Computed values

Compound; Symmetry; Functional; E_onset (direct absorption, α = 1/μm) [eV]; Theoretical offset of the absorption onset above the band gap [eV]; E_onset (direct absorption, α = 10/μm) [eV]; α_dir(589 nm) [per μm]; Ideal PCE at 0.5 μm absorber thickness (direct transitions only) [%]
C15H18Cl2S2; C2/c; r2SCAN+rVV10 shifted to the HSE06 gap; 4.46; 0.05; 4.60; 0.00; 0.0